DFT results

PdPtY2 in P2_1/m, #11 | r2SCAN | Im ε_inter at ħω = 3 eV: 11 | Im ε_inter at ħω = 5 eV: 7.5
InLaP2Pd5 in P4/mmm, #123 | r2SCAN | unscreened plasma frequency: 4.15 eV | r.m.s. Fermi speed: 4.95 ×10⁵ m/s | ρ_0λ product: 15.0 ×10⁻¹⁶ Ω m² | smallest principal plasma frequency: 4.09 eV | ω_p,max: 4.19 eV | resistivity scaling figure of merit ρλ for the best axis: 14.9 ×10⁻¹⁶ Ω m²